1. TiO2/GeO2 superlattice (rutile phase, (101) stacking), 1/1 cation-plane stacking, zero stress, P21/c symmetry: HSE06 on r2SCAN+rVV10 geometries (remark: not checked against measurements) calculated band gap 3.25 eV
2. wurtzite GaN with 16.7% Dy on the cation sublattice, relaxed lattice parameters and positions (zero stress), one Ga40Dy8N48 SQS, no configurational averaging: HSE06 on r2SCAN+rVV10 geometries (remark: this method missed its lab check; 4f levels left out) calculated band gap (counting any defect levels) 3.16 eV
3. monoclinic (P21/c) Hf0.5Zr0.5O2 with Sm on 12.5% of the cation sites and compensating vacancies on 3.12% of the O sites, stress-free, one quasi-random Hf14Zr14Sm4O62 cell: HSE06 on r2SCAN+rVV10 geometries (remark: not checked against measurements; 4f levels left out) calculated band gap (counting any defect levels) 5.20 eV
4. anatase-phase TiO2 in which 1 In and 1 Ta replace Ti atoms in a cell of 8 formula units, lowest-energy arrangement identified, zero stress, space group P-42m: LDA (remark: not checked against measurements; its symmetry isn't settled) calculated band gap 2.05 eV
5. wurtzite AlN co-doped with Ca (8.33% of cation sites) and Zr (8.33% of cation sites), no applied stress, one quasirandom Al40Ca4Zr4N48 supercell, single-domain homogeneous reversal by way of the h-BN-type structure: HSE06 on r2SCAN+rVV10 geometries calculated band gap (at the transition state) 2.88 eV
6. ZrO2 in the tetragonal P42/nmc phase with 12.5% lanthanum and 12.5% tantalum substitution on the cation sublattice, relaxed lattice parameters and positions (zero stress), one Zr24La4Ta4O64 SQS, no configurational averaging: HSE06 (remark: not checked against measurements; the tetragonal cell is distorted, and is tetragonal only on average) calculated band gap (counting any defect levels) 5.31 eV
7. P42/nmc Zr:HfO2 (50% Zr on the cation sublattice, dopants filling adjacent (100) cation planes in sequence, indexed in the polar-phase cell), fully relaxed Hf16Zr16O64 supercell: r2SCAN calculated band gap (counting any defect levels) 4.77 eV
8. gadolinium and niobium co-doped Hf0.5Zr0.5O2, antipolar orthorhombic phase (Pbca), at 12.5% and 12.5% of cation sites, respectively, relaxed lattice parameters and positions (zero stress), one Hf12Zr12Gd4Nb4O64 SQS, no configurational averaging: HSE06 on r2SCAN+rVV10 geometries (remark: not checked against measurements; 4f levels left out) calculated band gap (counting any defect levels) 4.40 eV
9. wurtzite AlN co-doped with Mg (12.5% of cation sites) and Sn (12.5% of cation sites), relaxed lattice parameters and positions (zero stress), one Al36Mg6Sn6N48 SQS, no configurational averaging: HSE06 on r2SCAN+rVV10 geometries (remark: this method missed its lab check) calculated band gap (counting any defect levels) 2.85 eV
10. antipolar orthorhombic (Pbca) ZrO2 with Sb on 6.25% of the cation sites and compensating vacancies on 1.56% of the O sites, stress-free, one quasi-random Zr30Sb2O63 cell: HSE06 on r2SCAN+rVV10 geometries (remark: not checked against measurements) calculated band gap (counting any defect levels) 3.07 eV
11. wurtzite GaN co-doped with Mg (16.7% of cation sites) and Ti (16.7% of cation sites), relaxed lattice parameters and positions (zero stress), one Ga32Mg8Ti8N48 SQS, no configurational averaging: PBEsol (remark: the same calculation in HSE06 missed its lab check) calculated band gap (counting any defect levels) 1.57 eV
12. monoclinic (P21/c) ZrO2 with La on 3.12% of the cation sites, Y on 3.12% of the cation sites and compensating vacancies on 1.56% of the O sites, stress-free, one quasi-random Zr30LaYO63 cell: HSE06 on r2SCAN+rVV10 geometries (remark: not checked against measurements) calculated band gap (counting any defect levels) 4.92 eV